At the r2SCAN ΔSCF level, Hᵢ in zinc-blende ZnSe (charge +1, atom: Se with 1 H at 1.48 Å and 3 Zn at 2.53 Å, 1.5 Å from the defect) (remark: such values missed their lab check, which had only other elements) shows an E_B(Se 3d) − E_B(Se 3d, perfect crystal) of 1.45 eV, an initial-state contribution to the Se 3d core-level shift relative to the perfect crystal of 1.26 eV and a final-state term of the Se 3d CLS (referenced to the defect-free bulk) of 0.19 eV.